Computed values

Calculations on Au substituting for Ru in B2 RuAl in Pm-3m (1 in 16) with LAK (remark: doubtful: it includes the strain energy of another functional's geometry) yield a substitutional energy of 0.00 eV.

Calculations on CrB-type BaPb in Cmcm with GGA-PBEsol yield a heat of formation of -0.64 eV per atom. In experiments on BaPb (Cmcm), the formation enthalpy is -150 kJ/mol.

Calculations on a neutral Pt vacancy in PtCu5 in Cmmm (36-atom cell, Pt-rich) with r²SCAN yield a formation energy of 1.83 eV.

With GGA-PBE, we obtain for the (010) PdNiSi2 surface in No. 31 (16.1 Å film) a workfunction of 4.70 eV.

With HSE06@PBE, we obtain for the (11-20) rhombohedral lithium niobate surface in No. 161 (7.7 Å film) an ionization energy of 8.33 eV.

Calculations on the (11-20) surface of GaAlN2 in P3m1 (7.9 Å film) with DFT-LDA yield an ionization energy of 5.98 eV.

Calculations on the (010) Ga2AsN surface in No. 8 (5.3 Å film) with GGA-PBE yield an ionization energy of 5.32 eV.

Calculations on the (11-20) surface of Al2GaNP2 in P3m1 (3.6 Å film) with PBE+D4 yield an ionization energy of 5.64 eV.